crystal  system  functional  remark  result
the reaction cyclo[CH(O)CHCHCHCH]* → CHCHCHCHCHO* on Co(0001)  -  rev-vdW-DF2  this method missed its lab check  forward barrier Ea,fwd, referenced to the adsorbed reactant 0.43 eV
the gas-phase dissociative ionization e⁻ + AlCl(NiPr2) → Al(NiPr2)⁺ + Cl + 2 e⁻  -  ωB97M-V//ωB97X-D3(BJ)  not checked against measurements  thermochemical threshold at 0 K 10.66 eV
decomposition of adsorbed SiHOH to adsorbed OH and adsorbed SiH on the Mo(111) surface  -  rev-vdW-DF2  not checked against measurements  ΔrE for separately adsorbed species -0.26 eV
the aqueous oxidation of the Ge-Si bond of GeHF2-SiH3 (a cluster model of SiGe) by HO2⁻  3 further explicit waters, etchant at 1 mol/L, multistep oxidation  r2SCAN-D4/SMD//B3LYP-D4  this method missed its lab check  reactant-complex free energy at 25 °C, referenced to the free reactants 12.5 kJ/mol; Gibbs free energy at 25 °C of adduct intermediate Int1 referenced to the infinitely separated reactants -32.1 kJ/mol; Gibbs energy of the second transition state relative to the separated reactants (Si-O forms, Ge-Si breaks and Ge-O breaks, 25 °C) 5.8 kJ/mol; Gibbs free energy of the second intermediate (bond cleaved, nothing in its place) relative to the separated reactants at 25 °C -45.6 kJ/mol; Gibbs energy of the third transition state relative to the separated reactants (Ge-O forms and O-O breaks, 25 °C) -29.6 kJ/mol; product-complex free energy at 25 °C, referenced to the free reactants -502.2 kJ/mol
monoclinic gallium oxide  Os-for-Ga substitution, minimum-energy configuration at every charge state  DD-r2SCAN  the supercell may bias an open shell's anisotropy; not checked against measurements  lowest principal value of the force dipole tensor at defect charge q = +1, Fermi level at the top of the valence band (positive when it dilates the crystal) 2.7 eV; middle principal elastic dipole moment at charge +1, Fermi level at VBM (sign convention: positive expands the crystal) 4.7 eV; largest eigenvalue of the defect force-dipole tensor at charge +1, with the Fermi level at the valence band edge (positive when the defect expands the lattice) 6.7 eV
WF5* on W(110)  -  rev-vdW-DF2  -  change in zero-point vibrational energy (ZPVE) upon adsorption 0.03 eV; net Bader charge of the adsorbate -1.34 e; ΔΦ (after minus before adsorption) at one adsorbate per 1.14 nm² 0.82 eV; maximum harmonic vibrational wavenumber of the adsorbate 591 cm-1
(110) surface of silicon with every outermost atom terminated by a single fluorine atom  etch step (*Si)(*SiF)2SiF + HF(g) → (*SiF)2SiF2 + *SiH (HF breaking the Si-Si back bond), lateral cell size: 1.25 nm²  transition-state theory on r2SCAN+rVV10  this method missed its lab check on barriers  log10(r/s⁻¹) for barrier crossing per vacant site from the gas at 1 Torr and 25 °C -19.8; log10(r/s⁻¹) for barrier crossing per vacant site from the gas at 1 Torr and 250 °C -9.9; log10(r/s⁻¹) for barrier crossing per vacant site from the gas at 1 Torr and 600 °C -4.6; log10 of the rate constant in s⁻¹ for reaction from the adsorbed state at 25 °C -15.0; log10 of the rate constant in s⁻¹ for reaction from the adsorbed state at 250 °C -3.5; log10 of the rate constant in s⁻¹ for reaction from the adsorbed state at 600 °C 2.6
gas-phase reaction B(NEt2)3 + H2O → B(NEt2)2(OH) + HNEt2  -  PBE0-D3(BJ)  -  transition-state imaginary wavenumber (magnitude) 1284 cm-1; RTS(O-H) for bond breaking 1.214 Å; RTS(B-N) for bond breaking 1.603 Å; forming N-H bond length in the transition state 1.287 Å; forming B-O bond length in the transition state 1.800 Å
alpha-alumina  Y-for-Al substitution, defect charge +1, electron spin 1/2, point symmetry ~C1  r2SCAN on HSE06 geometries  -  net unpaired spin on all aluminum atoms combined -0.02 electrons; net unpaired spin on all oxygen atoms combined 1.01 electrons; net unpaired spin on all yttrium atoms combined 0.01 electrons
Ta-decorated Σ7 (21-30)[0001] STGB of HCP Ru  substitutional (Ru replaced), solute loading 1.64 atoms per nm²  r2SCAN + Landauer transport  this method missed its lab check on pure metals' clean boundaries; may not be converged  ΔγGB (specific resistance change from the clean GB) 0.064 fΩ m²; resistance–area product (RA) 0.639 fΩ m²; mean probability of electron backscattering at the interface 48.4 %; specific Landauer conductance (per unit area) 0.7569 ×10¹⁵ S/m²
gaseous TaCl4(OtBu)⁻  doublet, anion of: (tert-butoxo)tetrachlorotantalum  ωB97X-D3(BJ)  -  stockholder (Hirshfeld) charge on Ta 0.48 e; least positive Hirshfeld charge at a single Cl center -0.36 e; maximum Hirshfeld atomic charge q_max(Cl) -0.30 e; Hirshfeld (stockholder) charge of the t-butoxy moiety -0.19 e; unpaired spin population on tantalum from Hirshfeld analysis 0.79; lowest Hirshfeld spin population on a single Cl atom 0.05
gaseous Mo(EtCp)(CO)2(NO)  name: dicarbonyl(ethylcyclopentadienyl)(nitrosyl)molybdenum  ωB97M-V//ωB97X-D3(BJ)  -  N 2p contribution to the orbital occupied by the extra electron at the optimized anion geometry 38 %; O 2p contribution to the orbital occupied by the extra electron at the optimized anion geometry 29 %; Mo 4d contribution to the orbital occupied by the extra electron at the optimized anion geometry 15 %; C 2p contribution to the orbital occupied by the extra electron at the optimized anion geometry 14 %; rms radius of the anion orbital holding the extra electron after geometry relaxation 2.0 Å